Computed values

Crystal & Case & Theory & Remark & ΔE_rxn (vs. free molecule + empty glass, negative = favourable) [eV] \\
\hline
amorphous Si2N2O network & reaction Si-O + HCl → Si-Cl + H-O of one molecule with one Si-O bond, mean from a sample of 3 typical bonds & r2SCAN+rVV10 & this method missed its lab check on reaction energies; a learned potential made the glass; many such bonds gave no path; at some sites the attacked bond doesn't fully break & 1.42 \\